amorphous InGaZnO4 of low density (5.24 g/cm³), Ga atom (bonded to 4 O; 3.47 Å from the defect) at an O vacancy (charge 0; the missing O was bonded to 1 In, 1 Ga and 1 Zn; nearest metals Ga at 1.5 Å, Zn at 1.7 Å, In at 2.3 Å, Zn at 3.0 Å and Zn at 3.2 Å)
functional: r2SCAN
remark: not checked against measurements; a learned potential made the glass; the structure isn't a minimum in HSE06; with the core hole its sign may differ
Ga 1s binding energy shift in the initial-state approximation, relative to the Ga mean in the pristine film: -0.27 eV
Ga 1s binding energy shift without final-state effects, relative to the same atom in the absence of the defect: 0.02 eV

a-InGaZnO (In:Ga:Zn = 3:2:1), Ga atom (bonded to 5 O; 3.18 Å from the defect) at interstitial H (charge +1; as a hydroxyl; nearest metals Ga at 2.4 Å, In at 2.6 Å, In at 2.9 Å, In at 2.9 Å and In at 3.1 Å)
functional: r2SCAN
remark: not checked against measurements; a learned potential made the glass; includes a lasting rearrangement of the glass; without the cell's charged background, about 0.2 eV higher per unit of positive charge; with the core hole its sign may differ
Ga 1s binding energy shift in the initial-state approximation, relative to the Ga mean in the pristine film: -0.20 eV
Ga 1s binding energy shift without final-state effects, relative to the same atom in the absence of the defect: 0.01 eV

amorphous oxide of In and Ga in the atomic ratio 1:5, Ga atom (with a share of the trapped electrons; neighbours O at 1.91, 1.92 and 1.93 Å; nearest metal Ga at 2.46 Å; 1.52 Å from the defect) at an O vacancy (charge 0; the missing O was bonded to 3 Ga; nearest metals Ga at 1.5 Å, Ga at 1.6 Å, Ga at 2.2 Å, Ga at 3.5 Å and Ga at 3.9 Å)
functional: r2SCAN
remark: not checked against measurements; a learned potential made the glass; with the core hole its sign may differ
Ga 1s binding energy shift in the initial-state approximation, relative to the Ga mean in the pristine film: -0.17 eV
Ga 1s binding energy shift without final-state effects, relative to the same atom in the absence of the defect: 0.09 eV

a-InGaZnO (In:Ga:Zn = 2:1:1), Ga atom (bonded to 4 O; 3.59 Å from the defect) at an O vacancy holding two H (charge 0; as two H on metals; the missing O was bonded to 2 Ga and 1 Zn; nearest metals Ga at 1.9 Å, Zn at 1.9 Å, Ga at 2.2 Å, Ga at 2.8 Å and In at 3.6 Å)
functional: r2SCAN
remark: not checked against measurements; a learned potential made the glass; includes a lasting rearrangement of the glass; with the core hole its sign may differ
Ga 1s binding energy shift in the initial-state approximation, relative to the Ga mean in the pristine film: 0.02 eV
Ga 1s binding energy shift without final-state effects, relative to the same atom in the absence of the defect: 0.04 eV

a-InGaZnO (In:Ga:Zn = 1:4:1), Ga atom (bonded to 5 O; 3.62 Å from the defect) at an O vacancy (charge +2; the missing O was bonded to 2 In and 1 Ga; nearest metals Ga at 2.2 Å, In at 2.5 Å, In at 2.6 Å, Ga at 3.1 Å and In at 3.4 Å)
functional: r2SCAN
remark: not checked against measurements; a learned potential made the glass; without the cell's charged background, about 0.2 eV higher per unit of positive charge; with the core hole its sign may differ
Ga 1s binding energy shift in the initial-state approximation, relative to the Ga mean in the pristine film: 0.41 eV
Ga 1s binding energy shift without final-state effects, relative to the same atom in the absence of the defect: 0.15 eV

amorphous oxide of Ga and Zn in the atomic ratio 5:1, Ga atom (bonded to 4 O; to 5 O without the defect; 3.45 Å from the defect) at an O vacancy holding one H (charge +1; as H on metal; the missing O was bonded to 2 Ga and 2 Zn; nearest metals Ga at 1.9 Å, Zn at 2.0 Å, Zn at 2.3 Å, Ga at 2.4 Å and Ga at 3.2 Å)
functional: r2SCAN
remark: not checked against measurements; a learned potential made the glass; without the cell's charged background, about 0.2 eV higher per unit of positive charge; with the core hole its sign may differ
Ga 1s binding energy shift in the initial-state approximation, relative to the Ga mean in the pristine film: -0.34 eV
Ga 1s binding energy shift without final-state effects, relative to the same atom in the absence of the defect: 0.04 eV

a-InGaZnO (In:Ga:Zn = 4:1:1), Ga atom (bonded to 5 O; 3.69 Å from the defect) at an O vacancy (charge +2; the missing O was bonded to 2 In and 2 Zn; nearest metals In at 2.0 Å, Zn at 2.4 Å, In at 2.7 Å, Zn at 2.8 Å and In at 3.4 Å)
functional: r2SCAN
remark: not checked against measurements; a learned potential made the glass; includes a lasting rearrangement of the glass; without the cell's charged background, about 0.2 eV higher per unit of positive charge; with the core hole its sign may differ
Ga 1s binding energy shift in the initial-state approximation, relative to the Ga mean in the pristine film: 0.63 eV
Ga 1s binding energy shift without final-state effects, relative to the same atom in the absence of the defect: 0.44 eV

amorphous oxide of In and Ga in the atomic ratio 1:2, Ga atom (bonded to 5 O; 3.46 Å from the defect) at interstitial H (charge -1; as H on metal; nearest metals Ga at 1.5 Å, In at 3.0 Å, In at 3.0 Å, Ga at 3.1 Å and Ga at 3.2 Å)
functional: r2SCAN
remark: not checked against measurements; a learned potential made the glass; usually not the lowest form at this charge; without the cell's charged background, about 0.2 eV higher per unit of positive charge; with the core hole its sign may differ
Ga 1s binding energy shift in the initial-state approximation, relative to the Ga mean in the pristine film: -0.18 eV
Ga 1s binding energy shift without final-state effects, relative to the same atom in the absence of the defect: 0.00 eV

a-InGaZnO (In:Ga:Zn = 1:2:1), Ga atom (bonded to 4 O; 3.08 Å from the defect) at an O vacancy holding one H (charge -1; as H on metal; the missing O was bonded to 1 In, 2 Ga and 1 Zn; nearest metals Ga at 1.6 Å, In at 1.8 Å, Ga at 2.1 Å, Zn at 2.6 Å and Zn at 3.6 Å)
functional: r2SCAN
remark: not checked against measurements; a learned potential made the glass; metals trap two of the electrons, and in HSE06 such forms are almost never as stable as charge +1; without the cell's charged background, about 0.2 eV higher per unit of positive charge; with the core hole its sign may differ
Ga 1s binding energy shift in the initial-state approximation, relative to the Ga mean in the pristine film: -0.47 eV
Ga 1s binding energy shift without final-state effects, relative to the same atom in the absence of the defect: -0.16 eV

a-InGaZnO (In:Ga:Zn = 4:2:3), Ga atom (bonded to 5 O; 2.76 Å from the defect) at interstitial H (charge +1; as a hydroxyl; nearest metals Ga at 2.4 Å, In at 2.7 Å, Ga at 2.8 Å, In at 2.8 Å and In at 2.8 Å)
functional: r2SCAN
remark: not checked against measurements; a learned potential made the glass; without the cell's charged background, about 0.2 eV higher per unit of positive charge; with the core hole its sign may differ
Ga 1s binding energy shift in the initial-state approximation, relative to the Ga mean in the pristine film: 0.19 eV
Ga 1s binding energy shift without final-state effects, relative to the same atom in the absence of the defect: 0.20 eV

amorphous In-Ga oxide (In:Ga = 1:1), Ga atom (bonded to 5 O; 3.81 Å from the defect) at an O vacancy holding one H (charge +1; as H on metal; the missing O was bonded to 1 In and 2 Ga; nearest metals Ga at 1.8 Å, In at 2.0 Å, Ga at 2.7 Å, Ga at 3.0 Å and In at 3.2 Å)
functional: r2SCAN
remark: not checked against measurements; a learned potential made the glass; without the cell's charged background, about 0.2 eV higher per unit of positive charge; with the core hole its sign may differ
Ga 1s binding energy shift in the initial-state approximation, relative to the Ga mean in the pristine film: -0.09 eV
Ga 1s binding energy shift without final-state effects, relative to the same atom in the absence of the defect: -0.01 eV

a-InGaZnO (In:Ga:Zn = 2:2:1), Ga atom (bonded to 5 O; 3.75 Å from the defect) at interstitial H (charge -1; as a hydroxyl; nearest metals In at 2.5 Å, Zn at 2.5 Å, In at 2.9 Å, Zn at 3.0 Å and In at 3.2 Å)
functional: r2SCAN
remark: not checked against measurements; a learned potential made the glass; metals trap two of the electrons, and in HSE06 such forms are almost never as stable as charge +1; includes a lasting rearrangement of the glass; without the cell's charged background, about 0.2 eV higher per unit of positive charge; with the core hole its sign may differ
Ga 1s binding energy shift in the initial-state approximation, relative to the Ga mean in the pristine film: -0.31 eV
Ga 1s binding energy shift without final-state effects, relative to the same atom in the absence of the defect: -0.10 eV

amorphous In-Ga-Zn oxide (In:Ga:Zn = 3:1:1), Ga atom (bonded to 4 O and 1 H; to 4 O without the defect; 1.85 Å from the defect) at interstitial H (charge -1; as H on metal; nearest metals In at 1.8 Å, Ga at 1.9 Å, In at 2.8 Å, In at 3.0 Å and In at 3.2 Å)
functional: r2SCAN
remark: not checked against measurements; a learned potential made the glass; usually not the lowest form at this charge; without the cell's charged background, about 0.2 eV higher per unit of positive charge; with the core hole its sign may differ
Ga 1s binding energy shift in the initial-state approximation, relative to the Ga mean in the pristine film: -0.12 eV
Ga 1s binding energy shift without final-state effects, relative to the same atom in the absence of the defect: 0.01 eV

amorphous oxide of In and Ga in the atomic ratio 3:1, Ga atom (bonded to 4 O; 3.98 Å from the defect) at an O vacancy holding one H (charge -1; as H on metal; the missing O was bonded to 2 In and 1 Ga; nearest metals In at 2.0 Å, In at 2.0 Å, In at 3.4 Å, In at 3.4 Å and In at 3.5 Å)
functional: r2SCAN
remark: not checked against measurements; a learned potential made the glass; metals trap two of the electrons, and in HSE06 such forms are almost never as stable as charge +1; without the cell's charged background, about 0.2 eV higher per unit of positive charge; with the core hole its sign may differ
Ga 1s binding energy shift in the initial-state approximation, relative to the Ga mean in the pristine film: -0.05 eV
Ga 1s binding energy shift without final-state effects, relative to the same atom in the absence of the defect: -0.08 eV

amorphous oxide of Ga and Zn in the atomic ratio 2:1, Ga atom (neighbours O at 1.85, 1.87 and 1.92 Å; H at 1.58 Å; nearest metal Zn at 2.81 Å; 1.58 Å from the defect) at an O vacancy holding one H (charge +1; as H on metal; the missing O was bonded to 2 Ga and 1 Zn; nearest metals Ga at 1.8 Å, Zn at 2.2 Å, Ga at 2.8 Å, Ga at 3.1 Å and Ga at 3.3 Å)
functional: r2SCAN
remark: not checked against measurements; a learned potential made the glass; without the cell's charged background, about 0.2 eV higher per unit of positive charge; with the core hole its sign may differ
Ga 1s binding energy shift in the initial-state approximation, relative to the Ga mean in the pristine film: 0.06 eV
Ga 1s binding energy shift without final-state effects, relative to the same atom in the absence of the defect: -0.07 eV

amorphous In-Ga-Zn oxide (In:Ga:Zn = 1:3:2), Ga atom (bonded to 6 O; 2.57 Å from the defect) at interstitial H (charge +1; as a hydroxyl; nearest metals Zn at 2.4 Å, Zn at 2.5 Å, Ga at 2.6 Å, Zn at 2.7 Å and In at 2.7 Å)
functional: r2SCAN
remark: not checked against measurements; a learned potential made the glass; without the cell's charged background, about 0.2 eV higher per unit of positive charge; with the core hole its sign may differ
Ga 1s binding energy shift in the initial-state approximation, relative to the Ga mean in the pristine film: -0.27 eV
Ga 1s binding energy shift without final-state effects, relative to the same atom in the absence of the defect: 0.17 eV

a-InGaZnO (In:Ga:Zn = 1:1:2), Ga atom (bonded to 4 O; 2.84 Å from the defect) at interstitial H (charge -1; as a hydroxyl; nearest metals Zn at 2.3 Å, Zn at 2.4 Å, In at 2.5 Å, Ga at 2.6 Å and Ga at 2.8 Å)
functional: r2SCAN
remark: not checked against measurements; a learned potential made the glass; it may ionize in a larger cell; metals trap two of the electrons, and in HSE06 such forms are almost never as stable as charge +1; without the cell's charged background, about 0.2 eV higher per unit of positive charge; with the core hole its sign may differ
Ga 1s binding energy shift in the initial-state approximation, relative to the Ga mean in the pristine film: -0.18 eV
Ga 1s binding energy shift without final-state effects, relative to the same atom in the absence of the defect: -0.30 eV

amorphous Ga2O3, Ga atom (bonded to 4 O; 3.88 Å from the defect) at an O vacancy (charge 0; the missing O was bonded to 3 Ga; nearest metals Ga at 1.3 Å, Ga at 1.7 Å, Ga at 2.4 Å, Ga at 3.3 Å and Ga at 3.7 Å)
functional: r2SCAN
remark: not checked against measurements; a learned potential made the glass; with the core hole its sign may differ
Ga 1s binding energy shift in the initial-state approximation, relative to the Ga mean in the pristine film: -0.29 eV
Ga 1s binding energy shift without final-state effects, relative to the same atom in the absence of the defect: -0.47 eV

amorphous In-Ga-Zn oxide (In:Ga:Zn = 1:1:4), Ga atom (bonded to 5 O; 2.74 Å from the defect) at interstitial H (charge -1; as a hydroxyl; nearest metals Zn at 2.3 Å, In at 2.6 Å, Ga at 2.7 Å, In at 2.8 Å and Ga at 2.8 Å)
functional: r2SCAN
remark: not checked against measurements; a learned potential made the glass; it may ionize in a larger cell; metals trap two of the electrons, and in HSE06 such forms are almost never as stable as charge +1; without the cell's charged background, about 0.2 eV higher per unit of positive charge; with the core hole its sign may differ
Ga 1s binding energy shift in the initial-state approximation, relative to the Ga mean in the pristine film: -0.08 eV
Ga 1s binding energy shift without final-state effects, relative to the same atom in the absence of the defect: -0.05 eV